Calculated properties

Calculations on cubic intermetallic Cr$_3$Rh (Pm$\bar{3}$m, #221) with r2SCAN meta-GGA yield an electronic density of states near the Fermi level (within about 0.2 eV) of 1.292 states/eV per atom and an average Fermi velocity of 3.949 10⁵ m/s.